## Mo [Im-3m], step along [0-11] (that of faces tilted towards (100)) on the (211) surface, unreconstructed, one layer high, from the vicinal (833) surface with terraces 9.9 Å wide
RPBE on rescaled PBEsol geometries results
remark: the same calculation in r2SCAN+rVV10 missed its lab check; depends on the convention for the terraces' area, here their perpendicular projection
step energy per repeat unit along the edge: 417 meV
step energy per unit length: 92.9 meV/Å

## RuAl [Pm-3m], step along [011] on the Al-ended (100) surface, unreconstructed, one layer high, from the vicinal (6 -1 1) surface with terraces 12.6 Å wide, second lowest-energy edge termination in PBEsol at midway chemical potentials, whose least coordinated atom is Al with 4 neighbours, with 1 more Al atom per period than the crystal and its terraces would have
LDA on rescaled PBEsol geometries results
remark: the same calculation in r2SCAN+rVV10 missed its lab check
formation energy per step period at the center of the chemical potential range bounded by the pure elements: 1848 meV
step energy per unit length at chemical potentials midway between the pure-element limits: 441.2 meV/Å
ruthenium-rich step-edge formation energy per repeat (μ_Ru at its pure-element value): 2476 meV
aluminum-rich step-edge formation energy per repeat (μ_Al at its pure-element value): 1219 meV